{"compound": "La3Pd4Al7", "space_group": "C2/m", "method": "r²SCAN+rVV10", "volume [Å³/atom]": 19.6}
{"compound": "NbMnP", "space_group": "Pnma", "method": "r2SCAN", "volume [Å³/atom]": 13.5}
{"compound": "zinc-blende ZnS(110) surface", "method": "the study of adsorption in HSE06 (starting from r²SCAN's structures)", "adsorption energy of CO by HSE06 [eV]": -0.25}
{"compound": "CdZnSeS", "space_group": "I212121", "method": "r2SCAN", "density [g/cm³]": 5.03, "energy above competing phases [meV/atom]": 35, "cohesive energy [eV/atom]": 2.84}